Computed values

| Crystal | Space group | System | Theory | Remark | E_form [eV] |
|---|---|---|---|---|---|
| ordered InTe₀.₅Se₀.₂₅S₀.₂₅ | P3m1 | neutral vacancy on the Te sublattice (site 1 of 2), 32-atom cell, from the pure elements | PET-OMat-S+D3(BJ) (machine-learned potential) | - | 1.76 |
| ordered AlSe₀.₅S₀.₅ | - | neutral vacancy on the Se sublattice in a sheet, 36-atom cell, from the pure elements | DFT (PBEsol) | - | 2.69 |
| ordered Na₀.₅Li₀.₅NbO₃ | R3 | neutral antisite Li on the Na sublattice, 40-atom cell, from the pure elements | DFT (PBE) | doubtful: it includes the strain energy of another functional's geometry | -0.43 |
| WTaSe₄ | P-6m2 | neutral vacancy on the Se sublattice (next to 3 Ta), 24-atom cell, from the pure elements | DFT (PBE) | doubtful: it includes the strain energy of another functional's geometry | 2.46 |
| ordered Mg₀.₅Cd₀.₂₅Zn₀.₂₅S | R3m | neutral vacancy on the S sublattice (next to 3 Mg and 1 Zn), 32-atom cell, from the pure elements | MACE-MPA-0 (machine-learned potential) | - | 4.13 |
| ordered InP₀.₅As₀.₅ | Pmm2 | neutral vacancy on the P sublattice (site 3 of 3), 24-atom cell, from the pure elements | DFT (PBEsol) | doubtful: it includes the strain energy of another functional's geometry | 2.26 |
| Hg₂SiO₄ | Fddd | neutral vacancy on the Hg sublattice, 28-atom cell, from the pure elements | DFT (r2SCAN) | doubtful: it includes the strain energy of another functional's geometry | 4.08 |
| alpha-germanium monotelluride | R3m | neutral antisite Ge on the Te sublattice, under -1.6% of biaxial strain in the (0001) plane, 32-atom cell, Te-rich | DFT (PBEsol) | - | 1.38 |